Si(001)-2×1 with adsorbed H on all spectator sites, band of the C-H stretch of CH bonded to C and Si (2 modes per cell) at the reacting site after the step C2H2(g) → C2H2* (at the two atoms of one dimer (bare Si and bare Si)), simulation cell of 2.4 nm² by r2SCAN+rVV10 (remark: not checked against measurements; this method's intensities are noisy on Si and Ge, and weak ones by twofold or more; the product may have lower forms) -> IR intensity per cell with the field normal to the surface 14 km/mol
amorphous SiO2 with 4.1 OH per nm², band of the torsion of OH bonded to Si (mixed with the symmetric N-C stretch of CH3 bonded to N; the higher in wavenumber of 2 such; one mode per cell) at the reacting site after the step O-H* + SiMe2(NMe2)2 → O-SiMe(NMe2)2* + CH4, 1.5 nm² cell by rev-vdW-DF2 (remark: not checked against measurements; one small patch, and a learned potential made the glass; the product may have lower forms) -> IR intensity per cell with the field normal to the surface 0.0 km/mol
β-Si3N4(0001) with 6.0 NH2 and 6.0 NH per nm², band of the rock of CH3 bonded to Si (mixed with the antisymmetric Si-C stretch of CH3 bonded to Si; the 2nd highest in wavenumber of 3 such; 2 modes per cell) at the reacting site after the step N-H* + SiMe2(NMe2)2 → N-SiMe2(NMe2)* + HNMe2, 1.5 nm² cell by rev-vdW-DF2 (remark: not checked against measurements; the product may have lower forms) -> IR intensity per cell with the field normal to the surface 7.8 km/mol
hydroxylated monoclinic HfO2(-111), with 2.3 terminal OH and 2.3 bridging OH per nm², band of the bend of OH bonded to two Hf (the highest in wavenumber of 3 such; one mode per cell) at the reacting site after the step OH* + EtSH → SEt* + H2O, 1.3 nm² cell by r2SCAN+rVV10 (remark: not checked against measurements; the product may have lower forms) -> IR intensity per cell with the field normal to the surface 1.3 km/mol